Computed values

Ir5Co [Cmmm]; RPA@r²SCAN (remark: doubtful: it includes the strain energy of another functional's geometry); formation energy: 0.04 eV atom⁻¹
VPt3Se4Te4 [P3m1], spins ferromagnetic; DFT-LDA (remark: doubtful: it includes the strain energy of another functional's geometry); formation energy: -0.35 eV atom⁻¹
orthorhombic Zr₃PbC [Cmcm]; TM (remark: doubtful: it includes the strain energy of another functional's geometry); formation energy: -0.67 eV atom⁻¹
hexagonal Hf₄C₂AsSe [P6̄m2]; DFT (PBEsol); formation energy: -1.17 eV atom⁻¹
tetragonal ScMn₂Ge₄ [I4/mmm]; DFT (PBEsol); formation energy: -0.15 eV atom⁻¹
orthorhombic VBr₂Cl [Ama2]; r²SCAN+rVV10; formation energy: -1.46 eV atom⁻¹
orthorhombic MnPd₃Au₄ [Immm]; DFT (PBEsol); formation energy: -0.14 eV atom⁻¹
cubic LiMgAl₄ [F4̄3m]; HSE06 hybrid DFT; formation energy: -0.03 eV atom⁻¹
monoclinic YbPt₅ [Cm]; rVV10 (remark: doubtful: it includes the strain energy of another functional's geometry); formation energy: -0.40 eV atom⁻¹
orthorhombic MoZr₂N [Immm]; MACE-MPA-0 (machine-learned potential); formation energy: -0.78 eV atom⁻¹
monoclinic GaAl₆NP₆ [Cm]; r2SCAN meta-GGA; formation energy: -0.73 eV atom⁻¹
tetragonal WNi₄Ag₃ [I4/mmm]; r2SCAN meta-GGA; formation energy: 0.31 eV atom⁻¹